DFT results

formula	space group	system	theory	remark	result
monoclinic (P21/c) HfO2 with La on 3.12% of the cation sites and Nb on 3.12% of the cation sites	-	stress-free, one quasi-random Hf30LaNbO64 cell	HSE06	not checked against measurements	average high-frequency dielectric constant ε<sub>∞</sub> 4.31
amorphous In-Ga-Zn-O (In:Ga:Zn = 2:1:2)	-	O atom (bonded to 2 In and 1 Ga; 3.41 Å from the defect) at an O vacancy (charge +2; the missing O was bonded to 2 In and 1 Zn; nearest metals In at 2.3 Å, In at 2.4 Å, Zn at 2.8 Å, In at 2.8 Å and In at 3.1 Å)	r2SCAN	not checked against measurements; a learned potential made the glass; without the cell's charged background, about 0.2 eV higher per unit of positive charge; with the core hole its sign may differ	O 1s binding energy shift without final-state effects, relative to the O average in the defect-free film 0.04 eV; initial-state oxygen 1s core-electron binding energy minus that of the same atom without the defect -0.01 eV
amorphous InGaZnO4	-	O atom (bonded to 3 In and 1 Ga; to 2 In and 1 Ga without the defect; 2.62 Å from the defect) at an O vacancy holding two H (charge +2; as one H on metal and a hydroxyl; the missing O was bonded to 3 In and 1 Zn; nearest metals In at 2.0 Å, In at 2.3 Å, In at 2.4 Å, Zn at 2.4 Å and Zn at 3.0 Å)	r2SCAN	such values missed their lab check; a learned potential made the glass	¹⁷O quadrupole coupling constant (C_Q) 2.45 MHz; EFG tensor asymmetry 0.23
gas-phase dissociation SiMeBr2 → SiMeBr + Br	-	-	r2SCAN-D4//ωB97X-D3(BJ)	not checked against measurements	0 K bond dissociation energy 3.00 eV
zinc-blende BP	F-43m	Mo on B's site, charge -1, no free-carrier scattering, 1e20 defects/cm³, 300 K, relaxation-time approximation	HSE06 (partly with r2SCAN force constants) + T-matrix and Boltzmann transport	the same calculation in r2SCAN missed its lab check on dopants that give free carriers; from a small supercell, whose images affect the defect strongly	frequency below which phonons carry 50% of the heat 5.0 THz; MFP at the 50% point of the phonon thermal conductivity accumulation function 160 nm
single gas-phase pair of neutral Mo and Lu atoms	-	lowest-energy state found, separate α and β spatial orbitals	scalar-relativistic r2SCAN	-	net number of unpaired spins at a separation of 0.8 Å 1; net number of unpaired spins at a separation of 0.9 Å 1; net number of unpaired spins at a separation of 1 Å 1; net number of unpaired spins at a separation of 1.1 Å 1; net number of unpaired spins at a separation of 1.2 Å 1; net number of unpaired spins at a separation of 1.3 Å 1
cobalt (Co)	P6<sub>3</sub>/mmc	cleavage along a (0001) plane doped with Ni at Co sites, 1 Ni per 4 primitive in-plane unit cells (planar density 4.78 × 10¹⁴ cm⁻²), electrically neutral cell, fracture plane between layers initially 1.98 Å apart	PBEsol	-	largest local moment μ<sub>max</sub> for a cleavage gap opened by 2.2 Å without relaxation 1.76 μB; maximum atomic moment m<sub>max</sub> in the large-separation limit of rigid cleavage 1.75 μB
polar orthorhombic (Pca21) Hf0.5Zr0.5O2 with Ba on 3.12% of the cation sites and compensating vacancies on 1.56% of the O sites	-	(001) film at -3% biaxial strain, one quasi-random Zr16Hf15BaO63 cell, single domain, axis 1 the long one and 3 along the polarization as counted from fluorite	r2SCAN+rVV10	not checked against measurements	C44 95 GPa; C55 102 GPa; C66 145 GPa
dissociative attachment process e + TaCl<sub>4</sub>(NC<sub>4</sub>H<sub>8</sub>) → Cl⁻ + TaCl<sub>3</sub>(NC<sub>4</sub>H<sub>8</sub>) in the gas phase	-	ligand: pyrrolidino	B2GP-PLYP-D3(BJ)//ωB97X-D3(BJ)	not checked against measurements	thermodynamic energy threshold E<sub>thr</sub> at 0 K 0.52 eV
H<sub>3</sub>O⁺-mediated hydrolytic cleavage of the Si–Si bond in the silicon model cluster SiH(SiH<sub>3</sub>)<sub>2</sub>-SiH<sub>3</sub> in aqueous acid	-	adduct-free direct pathway, 1 M etchant, 3 added explicit waters	ωB97M-V/SMD//B3LYP-D4	this method missed its lab check; probably too high, as the hydronium must stay beside the bond	gas-phase electronic term ΔE‡_gas of the Gibbs energy of activation at 25 °C 165.4 kJ/mol; continuum solvation contribution to the Gibbs energy of activation at 25 °C -33.1 kJ/mol; ΔZPE term of the free-energy barrier ΔG‡ at 25 °C -1.4 kJ/mol; thermal enthalpy correction to ΔG‡ (excluding ZPE) at 25 °C -5.0 kJ/mol; entropic component of the activation free energy (−TΔS, 25 °C) 64.4 kJ/mol
V_O defect in amorphous In-Ga oxide, In/Ga = 1/2	-	Fermi energy at E<sub>C</sub>, chemical potential set by ½O<sub>2</sub>	HISS	a learned potential made the glass; not checked against measurements	formation energy standard deviation among defect sites, charge +2 0.89 eV
In at the Cu(111)‖3C-SiC(111) coincidence interface, SiC being Si-terminated	-	solute coverage 1 atom per 0.72 nm², 13:9 coincidence cell, 13.9° rotation, SiC strained -1.4% and -1.4%	r2SCAN	not checked against measurements; an idealized interface, with no sites tried inside the SiC; the conductor would break within itself first; includes a transfer of charge that parted faces wouldn't have	ΔE<sub>seg</sub>^s, bulk Cu substitutional site → SiC fracture surface (negative if segregation is favored) -1.63 eV
carbon-doped oxide (SiCOH) with one CH3 for every three Si (amorphous Si<sub>30</sub>C<sub>10</sub>O<sub>55</sub>H<sub>30</sub> model)	-	one Cl2 molecule, lowest-energy site in one cell, centered 2.61 Å from the nearest atom of the pristine glass, shortest contact Cl–H 2.73 Å	rev-vdW-DF2 on r2SCAN+rVV10 geometries	not checked against measurements; the glass is a bond-switching model	solution energy E<sub>sol</sub> (gas-phase reference, negative = bound) -0.47 eV
Al3Y	P63/mmc	Al-Y divacancy	RPBE + transition-state theory with r2SCAN vibrations	the same calculation in r2SCAN missed its lab check on diffusion in compounds; a lower path may exist	log10(D<sub>defect</sub>,c / cm² s⁻¹) at 300 °C -15.9
a-InGaO (In:Ga = 3:1)	-	O atom (bonded to 2 In and 1 Ga; 3.13 Å from the defect) at interstitial H (charge -1; as a hydroxyl; nearest metals In at 2.6 Å, Ga at 2.8 Å, Ga at 2.8 Å, In at 2.9 Å and Ga at 3.0 Å)	r2SCAN	not checked against measurements; a learned potential made the glass; it may ionize in a larger cell; metals trap two of the electrons, and in HSE06 such forms are almost never as stable as charge +1; without the cell's charged background, about 0.2 eV higher per unit of positive charge; with the core hole its sign may differ	O 1s binding energy shift without final-state effects, relative to the O average in the defect-free film -0.19 eV; initial-state oxygen 1s core-electron binding energy minus that of the same atom without the defect -0.29 eV
the gas-phase reaction Ni(tmeda)Cl2 → Ni(tmeda)Cl + Cl	-	tmeda: tetramethylethylenediamine	a collision-limit estimate on CCSD(T)//PBE0-D3(BJ) with Lindemann falloff	not checked against measurements	upper bound on the rate constant as log10(k/s⁻¹), 300 °C, 100 Pa N<sub>2</sub> -14.0